Compound  Symmetry  System  Method  Remark  Bader charge of Cd (in the lowest state) [e]  Magnetic moment of Cd (in the lowest state) [μB]  Relaxation volume (in the lowest state) [Å³]  Shortest Cd-B distance (in the lowest state) [Å]  Shortest Cd-Ta distance (in the lowest state) [Å]
tantalum diboride (TaB<sub>2</sub>)  P6/mmm  vacancy-assisted Cd migration, substitutional on the Ta site, paired with V_Ta  r2SCAN  a structure wasn't relaxed in its final electronic state  0.90  0  0.1  2.47  3.09